Computed values

- YCu3Se3 in R-3, no. 148: r²SCAN, of the electrons alone, at long wavelengths optical anisotropy Δn 0.189, RI 3.136